Simulation summary

*Mo(CH3)Cl4 + *H → *MoCl4 + *CH4 on Mo(111) | harmonic transition-state theory on optB88-vdW//rev-vdW-DF2 (remark: the same calculation in rev-vdW-DF2 missed its lab check on barriers; the path may rise further; a lower minimum lies just before the saddle; only an estimate, as no saddle converged; further bonds break past the saddle) | log10 of the forward reaction rate per site in s⁻¹ at unit coverages and 200 °C: 11.3 | log10 of the forward reaction rate per site in s⁻¹ at unit coverages and 300 °C: 11.6 | log10 of the forward reaction rate per site in s⁻¹ at unit coverages and 400 °C: 11.8